Calculated properties

Formula & Symmetry & Case & Functional & Result \\
\hline
RuNiGaMg & Pmmm, No. 47 & - & DFT-HSE06 & density of states N(E) averaged over approximately EF ± 0.2 eV 0.265 states/eV per atom; Fermi-surface average of vF 7.277 10⁵ m/s; Hill shear modulus 90.59 GPa; modulus of elasticity (Hill average) 228.2 GPa; Poisson's ratio (Hill) 0.260; polycrystalline longitudinal elastic wave velocity vl 5.936 km/s \\
Pd5SbGe & P4/mmm, No. 123 & - & DFT (LDA) & density of states N(E) averaged over approximately EF ± 0.2 eV 0.386 states/eV per atom \\
TaPtNi2 & I4/mmm, No. 139 & - & DFT-r2SCAN & density of states N(E) averaged over approximately EF ± 0.2 eV 0.370 states/eV per atom; Fermi-surface average of vF 4.665 10⁵ m/s \\
Y2LuAuZn2 & P-3m1, No. 164 & - & DFT-r2SCAN & density of states N(E) averaged over approximately EF ± 0.2 eV 0.611 states/eV per atom \\
Al4SnSb & P4/mmm, No. 123 & - & HISS+SOC & density of states N(E) averaged over approximately EF ± 0.2 eV 0.368 states/eV per atom \\
TaVSiC3 & P3m1, No. 156 & - & DFT-r2SCAN & density of states N(E) averaged over approximately EF ± 0.2 eV 0.456 states/eV per atom \\
AlB2-type calcium disilicide & - & - & DFT-PBEsol & density of states N(E) averaged over approximately EF ± 0.2 eV 0.511 states/eV per atom; Fermi-surface average of vF 6.614 10⁵ m/s \\
ZrNiAgAl & P-6m2, No. 187 & - & BLYP & density of states N(E) averaged over approximately EF ± 0.2 eV 0.561 states/eV per atom \\
AlHfPd2 & P4/mmm & on the lattice of MgHfPd2 & DFT-HSE06 & density of states N(E) averaged over approximately EF ± 0.2 eV 0.509 states/eV per atom; Fermi-surface average of vF 6.237 10⁵ m/s \\
WCuAl2 & P4/mmm & - & LDA+SOC & density of states N(E) averaged over approximately EF ± 0.2 eV 0.697 states/eV per atom \\
PdPt2Bi2 & R-3m, No. 166 & -1% biaxial strain in the (0001) plane & DFT-HSE06 & density of states N(E) averaged over approximately EF ± 0.2 eV 0.336 states/eV per atom; E(ε) − E(0) 2.139 meV per atom; mean biaxial stress (tension positive) -1.713 GPa \\
AgCu & P63/mmc, No. 194 & on the lattice of SnCu & DFT-HSE06 & density of states N(E) averaged over approximately EF ± 0.2 eV 0.237 states/eV per atom; Fermi-surface average of vF 10.41 10⁵ m/s \\
Nb4CN3 & Amm2, No. 38 & - & AM05 & density of states N(E) averaged over approximately EF ± 0.2 eV 0.390 states/eV per atom \\
Mo3Cr & Immm, No. 71 & - & DFT (LDA) & density of states N(E) averaged over approximately EF ± 0.2 eV 0.715 states/eV per atom; Fermi-surface average of vF 5.757 10⁵ m/s \\
HfIr2Si2 & I4/mmm, No. 139 & on the lattice of HfNi2Si2 & r²SCAN+rVV10 & density of states N(E) averaged over approximately EF ± 0.2 eV 0.255 states/eV per atom \\
WO2 & Fm-3m & at 5 GPa & DFT-PBEsol & density of states N(E) averaged over approximately EF ± 0.2 eV 1.382 states/eV per atom; Fermi-surface average of vF 2.140 10⁵ m/s; Hill shear modulus 39.40 GPa; modulus of elasticity (Hill average) 113.9 GPa; c11 365.2 GPa; c12 342.7 GPa \\
Sn3Si4C3 & R3m, No. 160 & - & DFT-r2SCAN & density of states N(E) averaged over approximately EF ± 0.2 eV 0.168 states/eV per atom \\
Ru7Rh & P-6m2 & - & DFT-PBEsol & density of states N(E) averaged over approximately EF ± 0.2 eV 0.807 states/eV per atom \\
SrPdGa3 & I4mm, No. 107 & - & r²SCAN+rVV10 & density of states N(E) averaged over approximately EF ± 0.2 eV 0.380 states/eV per atom \\
Ti2VRh & P4/mmm, No. 123 & - & rSCAN & density of states N(E) averaged over approximately EF ± 0.2 eV 0.954 states/eV per atom; Fermi-surface average of vF 3.441 10⁵ m/s \\
HfZrV2Ge2 & I4mm & - & HISS & density of states N(E) averaged over approximately EF ± 0.2 eV 0.352 states/eV per atom; Hill shear modulus 96.47 GPa; modulus of elasticity (Hill average) 243.9 GPa; c11 239.7 GPa; c12 178.1 GPa; c13 93.77 GPa \\
MnGa & Cmcm, No. 63 & - & DFT (LDA) & density of states N(E) averaged over approximately EF ± 0.2 eV 0.517 states/eV per atom; Fermi-surface average of vF 3.740 10⁵ m/s; degree of spin polarisation around EF -11.66 %; max. atomic spin moment ms 2.660 μB \\
TaRuAgNi & Pmmm, No. 47 & - & BEEF-vdW & density of states N(E) averaged over approximately EF ± 0.2 eV 0.248 states/eV per atom; Fermi-surface average of vF 3.483 10⁵ m/s \\
Ti5Si & R32, No. 155 & - & optB88-vdW & density of states N(E) averaged over approximately EF ± 0.2 eV 0.961 states/eV per atom \\